{"formula": "amorphous Si3N4 with 4.3 NH2 and 4.3 NH per nm²", "case": "reaction N-H* + SiH3(NSi2H6) → N-SiH2(NSi2H6)* + H2, 1.16 nm² cell", "xc": "r²SCAN+rVV10", "remark": "its edge-sharing tetrahedra may be unusually reactive; one patch of a glass that a learned potential made; the slab has a lower form", "length of the new Si-N bond in the product [angstrom]": 1.70, "length of the new H-N bond in the product [angstrom]": 1.01}